Calculated properties

compound	symmetry	case	theory	remark	result
AuCu3-type YSn3	Pm-3m, cubic	r²SCAN geometry	HSE06	-	ballistic conductance per area (across the (001) plane) 0.840 ×10¹⁵ S/m²; ballistic conductance per area (across the (110) plane) 0.810 ×10¹⁵ S/m²; ballistic conductance per area (across the (111) plane) 0.804 ×10¹⁵ S/m²
one Zr atom on defect-free freestanding single-layer 1H-MoS2	-	-	rev-vdW-DF2 on r2SCAN+rVV10 geometries	the same calculation in r2SCAN+rVV10 missed its lab check; a lower state that displaces an atom of the sheet isn't counted	binding energy (at its deepest site, against the free atom, positive if bound) 3.40 eV
4H-SiC	-	C-on-Si antisite defect neighboring a Si-site vacancy, 4H polytype, charge -1, spin 3/2, on the hexagonal site of Si and the quasi-cubic site of Si, about Cs symmetry, nucleus: Si with 4 C at 1.87 to 1.92 Å, 1.88 Å from the atom with the most spin, mean of 2 alike	r2SCAN on HSE06 geometries	-	net spin on the atom (in its Voronoi cell) 0.003 electrons
wurtzite GaN	P63mc	interstitial Ir, net spin 1 μB at charge 0 and 0 μB at charge -1	r2SCAN	such values missed their lab check	emission width at 0 K (hole capture at charge -1) 0.41 eV
OH-terminated amorphous SiO2 (4.1 OH nm⁻²)	-	inhibitor layer of acetic acid (bound by AcOH + OH* → C2H3O2* + H2O), A = 1.45 nm² per cell	optB88-vdW//r2SCAN+rVV10	r2SCAN+rVV10 missed its lab check on layers' densities and losses; one patch of a glass that a learned potential made; the slab has a lower form	saturation coverage (until sites run out or further molecules gain over 0.5 eV less than the first) 3.4 molecules per nm²
gas-phase dissociative ionization e⁻ + Si(allyl)Cl3 → SiCl3 + allyl⁺ + 2 e⁻	-	-	ωB97M-V//ωB97X-D3(BJ)	not checked against measurements	thermochemical threshold energy at 0 K 11.38 eV
amorphous Ga-Zn oxide (Ga:Zn = 2:1)	-	13 non-hydroxyl O atoms (those within 4 Å of the defect) at interstitial H (charge -1; as a hydroxyl; nearest metals Ga at 2.4 Å, Ga at 2.4 Å, Ga at 2.5 Å, Ga at 2.5 Å and Ga at 2.6 Å)	r2SCAN	not checked against measurements; a learned potential made the glass; metals trap two of the electrons, and in HSE06 such forms are almost never as stable as charge +1; without the cell's charged background, about 0.2 eV higher per unit of positive charge	mean initial-state O 1s binding-energy shift (relative to the same atoms without the defect) -0.18 eV
gas-phase reaction BCl2(NEt2) → BHCl2 + EtN=CHMe	-	-	transition-state theory on CCSD(T)//PBE0-D3(BJ)	not checked against measurements	log10 of the high-pressure rate constant in s⁻¹ (200 °C) -14.6; log10 of the high-pressure rate constant in s⁻¹ (300 °C) -9.7; log10 of the high-pressure rate constant in s⁻¹ (400 °C) -6.2